When the (10-10) surface plane of ScAgGe in P-62m, #189 (7.9 Å slab) is calculated with LDA (remark: doubtful: it includes the strain energy of another functional's geometry), the surface energy is 1.55 J/m2.
When the (100) surface plane of LaScTiIr2 in I-4m2, #119 (6.4 Å slab) is calculated with optB86b-vdW (remark: doubtful: it includes the strain energy of another functional's geometry), the surface energy is 1.66 J/m2.
We ran PET-OMat-S (machine-learned potential) on the (110) surface plane of TaFe in Pm-3m, #221 (10.7 Å slab) and found that its surface energy is 2.24 J/m2.
We ran PET-OMat-S (machine-learned potential) on the (0001) surface of Ca2IrZn6 in P-3m1 (11.9 Å film) and found that its surface energy is 0.73 J/m2.
When the (101) surface plane of MnAl in P4/mmm, #123 (8.5 Å slab) is calculated with HISS (remark: doubtful: it includes the strain energy of another functional's geometry), the surface energy is 1.14 J/m2.
When the (110) surface of HfTiFeIr in F-43m (4.4 Å film) is calculated with MS-PBEl (remark: doubtful: it includes the strain energy of another functional's geometry), the surface energy is 2.11 J/m2.
When the (11-20) surface of BaAuSn in P63/mmc (9.4 Å film) is calculated with rev-vdW-DF2 (remark: doubtful: it includes the strain energy of another functional's geometry), the surface energy is 0.71 J/m2.
We ran SevenNet-l3i5 (machine-learned potential) on the (11-20) surface plane of MnFe2Co in P-6m2, #187 (4.9 Å slab) and found that its surface energy is 3.40 J/m2.